DFT results

* Ge(100)-p(2×2) (clean, buckled dimers), surface Ge atom (bonded to 3 Ge, and to Co of the adsorbate; 0.5 Å below the adsorbate-free surface's top heavy atom) beside intact adsorbed dicobalt hexacarbonyl tert-butylacetylene, coverage 0.78 per nm²: r2SCAN on r2SCAN+rVV10 geometries (remark: partly dissociated, with a bond stretched by over 18%) Bader atomic charge q(Ge) in the electronic ground state 0.13 e, Bader charge of Ge with the core hole (hole charge included) -0.21 e